{"compound": "Sc₄Au₄SnGe₃", "space_group": "P4̄3m", "method": "AM05", "remark": "doubtful: it includes the strain energy of another functional's geometry", "alloy formation enthalpy from the F4̄3m parent compounds ScAuSn and ScAuGe [meV per atom]": 10.69}